Computed values

With r2SCAN, we obtain for rhombohedral Al₂RhSr₂ (R-3m, rhombohedral) a calculated band gap of 0.00 eV.
With r2SCAN, we obtain for orthorhombic HfNiSr₂S₅ (Cmc2₁, orthorhombic) a calculated band gap of 0.36 eV.